According to HSE06 hybrid DFT, P on Cu's site in Cu2O (Pn-3m) has a distance from the P atom to its nearest neighbour, O (charge +1) of 1.59 Å, a displacement of the P atom from the lattice site (charge +1) of 0.83 Å, a distance from the P atom to its nearest neighbour, O (charge -1) of 1.55 Å, a displacement of the P atom from the lattice site (charge -1) of 0.93 Å, a distance from the P atom to its nearest neighbour, O (charge -2) of 1.58 Å and a displacement of the P atom from the lattice site (charge -2) of 1.03 Å. At the CCSD(T)//ωB97X-D3(BJ) level, the gas-phase dissociation TeH(SMe) → TeH + SMe (remark: not checked against measurements) shows a bond dissociation energy at 0 K of 2.02 eV. According to TASK, LuOs2Si2 (I4/mmm) (remark: not checked against measurements) has a product ρλ of resistivity and mean free path (constant mean free path, along a) of 13.2 ×10⁻¹⁶ Ω m², a product ρλ of resistivity and mean free path (constant mean free path, along c) of 9.96 ×10⁻¹⁶ Ω m² and a product ρλ of resistivity and mean free path (constant mean free path, averaged over directions) of 11.9 ×10⁻¹⁶ Ω m². According to r2SCAN meta-GGA, a Ga atom (bonded to 4 O; 2.69 Å from the defect) at interstitial H (charge +1; as a hydroxyl; nearest metals In at 2.6 Å, Ga at 2.7 Å, Zn at 2.7 Å, Zn at 2.8 Å and Ga at 3.0 Å) in amorphous InGaZnO4 (remark: not checked against measurements; a learned potential made the glass; without the cell's charged background, about 0.2 eV higher per unit of positive charge; with the core hole its sign may differ) has an initial-state Ga 1s binding-energy shift (relative to its element's mean in the defect-free film) of 0.37 eV and an initial-state Ga 1s binding-energy shift (relative to the same atom without the defect) of 0.22 eV. According to RPBE on rescaled r2SCAN geometries, a suspended (100)-oriented film, 0.85 nm in thickness, of titanium(III) nitride (TiN) (Fm3̄m) (4-atomic-layer-thick film) (remark: not checked against measurements) has an excess energy over the bulk crystal (0 K) of 0.154 eV/atom and an excess energy per nominal surface area (0 K) of 1.08 J/m². According to r2SCAN+rVV10, a surface Co atom (bonded to 7 Si, and to Cl of the adsorbate; 0.5 Å below the adsorbate-free surface's top heavy atom) beside reacted SiMe2Cl2 (split into C2H6ClSi (on Co) and Cl (on Co and Si)) on clean Si-Co-Si trilayer-terminated CoSi₂(111) (coverage = 0.91/nm2) (remark: other products may be lower) has a shortest bond length Co-Si of 2.26 Å, a longest bond length Co-Si of 2.39 Å and a bond length Co-Cl (to the adsorbate) of 2.39 Å. According to r2SCAN+rVV10, Zn-substituted m-phase ZrO₂ (P21/c) with a Zn cation fraction of 3.12% and a compensating O-vacancy fraction of 1.56% (polar-phase (111) in-plane lattice, ε_∥ = +2%, this phase in its lowest-energy epitaxial orientation, single quasirandom Zr₃₁ZnO₆₃ supercell) has a density of 5.962 g/cm³ and an effective polar phonon frequency of 335 cm-1. At the RPBE//rev-vdW-DF2 level, IrO(EtCp) adsorbed on Ir(111) (remark: the same calculation in rev-vdW-DF2 missed its lab check) shows a formation energy (against Ir(s), CH4(g), H2O(g) and H2(g)) of 9.16 eV.